Calculated properties

We ran DFT-r2SCAN on the (11-20) trigonal Nb3WCN3 surface (P3m1, #156) (d_slab = 7.3 Å) and found that its surface energy is 3.29 J m⁻².

When the (001) orthorhombic MgInBr3 surface (Pnma, #62) (d_slab = 15.1 Å) is calculated with DFT-PBEsol, the surface energy is 0.08 J m⁻².

When the (110) orthorhombic HgZn2S3 surface (Cmc21, #36) (d_slab = 7.6 Å) is calculated with DFT-PBEsol, the surface energy is 0.35 J m⁻².

When the (110) surface of MgLaAgIn (F-43m) (10.3 Å film) is calculated with optB86b-vdW (remark: doubtful: it includes the strain energy of another functional's geometry), the surface energy is 0.98 J m⁻².